DFT results

GdPdSb₂ (P4/nmm), (101) facet, 8.0 Å film
functional: PBEsol
γ_surf: 0.92 J/m²

ordered Zr₀.₅Ti₀.₅I₂, 2D slab
functional: r²SCAN
ionization energy: 4.32 eV